Simulation summary

Compound & Symmetry & Case & Functional & Average nearest-neighbor distance for zirconium atoms [Å] & Average nearest-neighbor distance for titanium atoms [Å] \\
\hline
HfZrTiN & Cm & 2 + 2 superlattice & r2SCAN & 2.269 & 2.133 \\